[r2SCAN] Sc5NiTe2 (Pbam): scandium 3d occupation number per atom = 2.0, EF-referenced center of mass of the occupied Sc 3d partial DOS = -1.77 eV, nickel 3d occupation number per atom = 8.8, EF-referenced center of mass of the occupied Ni 3d partial DOS = -2.61 eV, tellurium 5s occupation number per atom = 1.7, EF-referenced center of mass of the occupied Te 5s partial DOS = -13.08 eV
[r2SCAN] Ag3PO4 (Pmn21, No. 31): silver 4d occupation number per atom = 9.9, band center ε_4d − E_VBM of occupied Ag states = -2.05 eV, phosphorus 3p occupation number per atom = 1.1, band center ε_3p − E_VBM of occupied P states = -6.00 eV, oxygen 2p occupation number per atom = 5.1, band center ε_2p − E_VBM of occupied O states = -3.88 eV
[r2SCAN+U] xanthiosite (Ni3As2O8) (P21/c, No. 14): oxygen 2p occupation number per atom = 5.1, band center ε_2p − E_VBM of occupied O states = -3.08 eV
[r2SCAN] Tl2Pt(IO3)6 (R-3): iodine 5p occupation number per atom = 2.2, band center ε_5p − E_VBM of occupied I states = -5.52 eV, oxygen 2p occupation number per atom = 4.8, band center ε_2p − E_VBM of occupied O states = -2.95 eV
[r2SCAN] Au4Ag3Pd2 (C2/m, No. 12): palladium 4d occupation number per atom = 9.5, EF-referenced center of mass of the occupied Pd 4d partial DOS = -2.13 eV, silver 4d occupation number per atom = 9.9, EF-referenced center of mass of the occupied Ag 4d partial DOS = -4.51 eV, gold 5d occupation number per atom = 9.8, EF-referenced center of mass of the occupied Au 5d partial DOS = -4.21 eV
[r2SCAN] Zn4Ag3MgLa2 (P-4m2, No. 115): lanthanum 5d occupation number per atom = 2.5, EF-referenced center of mass of the occupied La 5d partial DOS = -1.90 eV, lanthanum 4f occupation number per atom = 0.2, EF-referenced center of mass of the occupied La 4f partial DOS = -1.42 eV, silver 4d occupation number per atom = 9.8, EF-referenced center of mass of the occupied Ag 4d partial DOS = -5.24 eV
[r2SCAN+rVV10] C9H15F6N3O3PRe (P21): carbon 2p occupation number per atom = 2.6, band center ε_2p − E_VBM of occupied C states = -5.14 eV, phosphorus 3p occupation number per atom = 0.8, band center ε_3p − E_VBM of occupied P states = -8.29 eV, oxygen 2p occupation number per atom = 4.5, band center ε_2p − E_VBM of occupied O states = -5.30 eV
[r2SCAN] MnFeAl4 (P4/mmm): manganese 3d occupation number per atom = 5.9, EF-referenced center of mass of the occupied Mn 3d partial DOS = -2.50 eV, iron 3d occupation number per atom = 7.1, EF-referenced center of mass of the occupied Fe 3d partial DOS = -1.89 eV, aluminum 3p occupation number per atom = 2.3, EF-referenced center of mass of the occupied Al 3p partial DOS = -4.29 eV
[r2SCAN] AuTh3C (Cmcm, No. 63): thorium 6d occupation number per atom = 2.7, EF-referenced center of mass of the occupied Th 6d partial DOS = -1.99 eV, thorium 5f occupation number per atom = 0.5, EF-referenced center of mass of the occupied Th 5f partial DOS = -1.66 eV, gold 5d occupation number per atom = 9.4, EF-referenced center of mass of the occupied Au 5d partial DOS = -5.18 eV
[r2SCAN] Ga3EuLaO7 (Cmm2, No. 35): lanthanum 5d occupation number per atom = 1.0, EF-referenced center of mass of the occupied La 5d partial DOS = -6.33 eV, lanthanum 4f occupation number per atom = 0.2, EF-referenced center of mass of the occupied La 4f partial DOS = -5.54 eV, europium 5d occupation number per atom = 0.8, EF-referenced center of mass of the occupied Eu 5d partial DOS = -6.07 eV
[r2SCAN] ReAcK2O6 (Fm-3m, No. 225): potassium 3p occupation number per atom = 5.9, band center ε_3p − E_VBM of occupied K states = -12.34 eV, actinium 6d occupation number per atom = 1.1, band center ε_6d − E_VBM of occupied Ac states = -2.36 eV, actinium 5f occupation number per atom = 0.5, band center ε_5f − E_VBM of occupied Ac states = -1.73 eV
[r2SCAN] BaRhGa2 (Cmcm): barium 5p occupation number per atom = 5.9, EF-referenced center of mass of the occupied Ba 5p partial DOS = -13.79 eV, rhodium 4d occupation number per atom = 8.5, EF-referenced center of mass of the occupied Rh 4d partial DOS = -2.37 eV, gallium 4s occupation number per atom = 1.2, EF-referenced center of mass of the occupied Ga 4s partial DOS = -6.45 eV
[r2SCAN+U] Ni2MgBiO6 (R3, No. 146): bismuth 6s occupation number per atom = 1.0, EF-referenced center of mass of the occupied Bi 6s partial DOS = -9.69 eV, bismuth 6p occupation number per atom = 1.1, EF-referenced center of mass of the occupied Bi 6p partial DOS = -5.01 eV, nickel 3d occupation number per atom = 8.1, EF-referenced center of mass of the occupied Ni 3d partial DOS = -3.37 eV
[r2SCAN+rVV10] C9H7NO4 (P21, No. 4): carbon 2p occupation number per atom = 2.7, band center ε_2p − E_VBM of occupied C states = -4.54 eV, hydrogen 1s occupation number per atom = 0.6, band center ε_1s − E_VBM of occupied H states = -5.61 eV, oxygen 2p occupation number per atom = 4.5, band center ε_2p − E_VBM of occupied O states = -3.67 eV
[r2SCAN] ZrSc2O (Cmmm, No. 65): scandium 3d occupation number per atom = 1.7, EF-referenced center of mass of the occupied Sc 3d partial DOS = -1.60 eV, zirconium 4d occupation number per atom = 3.0, EF-referenced center of mass of the occupied Zr 4d partial DOS = -1.12 eV, oxygen 2p occupation number per atom = 4.9, EF-referenced center of mass of the occupied O 2p partial DOS = -6.12 eV
[r2SCAN+rVV10] AuLaSb (P63/mmc, No. 194): lanthanum 5d occupation number per atom = 2.2, EF-referenced center of mass of the occupied La 5d partial DOS = -2.91 eV, lanthanum 4f occupation number per atom = 0.2, EF-referenced center of mass of the occupied La 4f partial DOS = -2.39 eV, gold 5d occupation number per atom = 9.6, EF-referenced center of mass of the occupied Au 5d partial DOS = -5.18 eV
[r2SCAN] SnGd2H2 (I4/mmm, No. 139): gadolinium 5d occupation number per atom = 2.1, EF-referenced center of mass of the occupied Gd 5d partial DOS = -3.11 eV, gadolinium 4f occupation number per atom = 7.0, EF-referenced center of mass of the occupied Gd 4f partial DOS = -5.79 eV, tin 5s occupation number per atom = 1.3, EF-referenced center of mass of the occupied Sn 5s partial DOS = -7.38 eV
[r2SCAN+rVV10] C2H4LiN5O6 (C2/c, No. 15): carbon 2p occupation number per atom = 2.1, band center ε_2p − E_VBM of occupied C states = -4.79 eV, oxygen 2p occupation number per atom = 4.6, band center ε_2p − E_VBM of occupied O states = -2.68 eV, nitrogen 2p occupation number per atom = 2.9, band center ε_2p − E_VBM of occupied N states = -4.43 eV
[r2SCAN] TiMnN2 (I41/amd, No. 141): manganese 3d occupation number per atom = 5.3, EF-referenced center of mass of the occupied Mn 3d partial DOS = -3.65 eV, titanium 3d occupation number per atom = 2.3, EF-referenced center of mass of the occupied Ti 3d partial DOS = -4.39 eV, nitrogen 2p occupation number per atom = 4.3, EF-referenced center of mass of the occupied N 2p partial DOS = -5.17 eV
[r2SCAN] Al8Ni4Sr (I4/mmm, No. 139): nickel 3d occupation number per atom = 8.9, EF-referenced center of mass of the occupied Ni 3d partial DOS = -2.20 eV, aluminum 3p occupation number per atom = 2.4, EF-referenced center of mass of the occupied Al 3p partial DOS = -3.75 eV
[r2SCAN+rVV10] C14H12BF2NO2 (Cc, No. 9): oxygen 2p occupation number per atom = 4.4, band center ε_2p − E_VBM of occupied O states = -4.77 eV, nitrogen 2p occupation number per atom = 3.3, band center ε_2p − E_VBM of occupied N states = -6.11 eV, fluorine 2p occupation number per atom = 5.5, band center ε_2p − E_VBM of occupied F states = -5.22 eV
[r2SCAN+rVV10] CuBiBaSe3 (P21/m, No. 11): barium 5p occupation number per atom = 6.0, band center ε_5p − E_VBM of occupied Ba states = -13.45 eV, bismuth 6s occupation number per atom = 2.0, band center ε_6s − E_VBM of occupied Bi states = -10.87 eV, bismuth 6p occupation number per atom = 2.2, copper 3d occupation number per atom = 9.8
[r2SCAN+rVV10] C16H22STi (P-1, No. 2): titanium 3d occupation number per atom = 2.4, band center ε_3d − E_VBM of occupied Ti states = -1.61 eV, carbon 2p occupation number per atom = 3.2, hydrogen 1s occupation number per atom = 0.7, band center ε_1s − E_VBM of occupied H states = -5.57 eV, sulfur 3p occupation number per atom = 4.4
[r2SCAN] Ru5ZrSc2Si2 (P4/mbm, No. 127): scandium 3d occupation number per atom = 1.7, EF-referenced center of mass of the occupied Sc 3d partial DOS = -1.86 eV, zirconium 4d occupation number per atom = 2.9, EF-referenced center of mass of the occupied Zr 4d partial DOS = -2.30 eV, ruthenium 4d occupation number per atom = 7.5, EF-referenced center of mass of the occupied Ru 4d partial DOS = -2.26 eV